Formula & Space group & Case & Functional & Remark & Surface energy per unit area [J/m2] \\
\hline
YCuZnAs2 & P3m1 & (0001) surface & r2SCAN & may be polar & 0.63 \\
Pd₃Se₄ & C2/m & (101) slab & r2SCAN+rVV10 & - & 0.49 \\
L12 CoNi₃ & Pm-3m & (110) slab & r2SCAN & - & 2.50 \\
Ca₂PdO₄ & Pbam & (101) slab & r2SCAN & - & 1.45 \\